Computed values

formula & system & theory & surface work function at 3.6 adsorbates/nm² [eV] & average QTAIM (Bader) charge per adsorbate at 3.6 nm⁻² [e] \\
\hline
adlayer of EtCp on Si-terminated CoSi2(111) & 1.12 nm² cell & rev-vdW-DF2 & 3.87 & -0.84 \\